MgAl₃GeN₅ [P2₁] by DFT (r2SCAN) -> energy above competing phases 12 meV/atom, cohesive energy 5.29 eV/atom
Ti₂₄W₃₂C₃₉ [R3m] by DFT (r2SCAN) -> energy above competing phases 20 meV/atom, states at Fermi level 0.32 per eV per atom
CdNiO2 [R-3m] by r²SCAN+U -> energy above competing phases 68 meV/atom
K₂Nb₃SbO₁₁ [P1̄] by DFT (r2SCAN) -> energy above competing phases 0 meV/atom
Nb2V4O9 [P-3c1] by DFT (r2SCAN) -> energy above competing phases 18 meV/atom
MoCoPd3P5 [P21] by r²SCAN+rVV10 -> energy above competing phases 109 meV/atom, cohesive energy 4.66 eV/atom, states at Fermi level 0.26 per eV per atom
ZrPtGe [Pnma] by r²SCAN+D4 (remark: with spin-orbit coupling) -> energy above competing phases 52 meV/atom
YZr₂Te₃ [P6̄m2] by r²SCAN+rVV10 -> energy above competing phases 55 meV/atom, states at Fermi level 0.35 per eV per atom
Mo2TcO8 [C2/m] by r²SCAN+U -> energy above competing phases 23 meV/atom
AgSc₂O₂(PO₄) [P2₁/c] by r²SCAN+rVV10 -> energy above competing phases 88 meV/atom, cohesive energy 6.08 eV/atom
Cr₂Co₄P₃ [P6̄] by DFT (r2SCAN) -> energy above competing phases 24 meV/atom, states at Fermi level 0.28 per eV per atom
ZrSnS₃ [Pnma] by DFT (r2SCAN) -> energy above competing phases -18 meV/atom
W₂Re₃C₅ [P6̄m2] by DFT (r2SCAN) (remark: with spin-orbit coupling) -> energy above competing phases 156 meV/atom
La₃Au₅Si₂ [P6̄m2] by DFT (r2SCAN) -> energy above competing phases 44 meV/atom, cohesive energy 4.65 eV/atom, states at Fermi level 0.38 per eV per atom
LaNbO₃ [Pma2] by DFT (r2SCAN) -> energy above competing phases -1 meV/atom
YTiRuO6 [P-31c] by DFT (r2SCAN) -> energy above competing phases 0 meV/atom
Zn₃AlCrN₄ [P2₁/c] by DFT (r2SCAN) -> energy above competing phases 94 meV/atom, cohesive energy 3.90 eV/atom
CuTiO₂(TeO₃) [P2₁/c] by r²SCAN+rVV10 -> energy above competing phases 39 meV/atom
ZnRh₂SnO₆ [Cm] by r²SCAN+rVV10 -> energy above competing phases 42 meV/atom
Li27Mg6Mn5N22 [P1] by r²SCANh -> energy above competing phases 54 meV/atom
LaRh2Pt5Al4 [I4/mmm] by DFT (r2SCAN) (remark: with spin-orbit coupling) -> energy above competing phases 51 meV/atom
AsTeCl [F4̄3m] by r²SCAN+rVV10 (remark: with spin-orbit coupling) -> energy above competing phases 72 meV/atom
Cr2AuC [P63/mmc] by DFT (r2SCAN) -> energy above competing phases 98 meV/atom, states at Fermi level 0.87 per eV per atom
Ag₂InGe [P2₁/m] by DFT (r2SCAN) -> energy above competing phases 31 meV/atom, cohesive energy 3.02 eV/atom, states at Fermi level 0.23 per eV per atom